Formula	Space group	Case	Theory	Result
PdNi₂B	Cmcm	biaxial ε∥ = -0.5%, (001) plane	r2SCAN	589 nm reflectivity 63.49 %; n(589 nm) 2.254; 589 nm extinction coefficient 3.756; n(193 nm) 1.580; 193 nm extinction coefficient 1.775
Ba5P4	Cmce	-	LDA	calculated minimum direct band gap 0.980 eV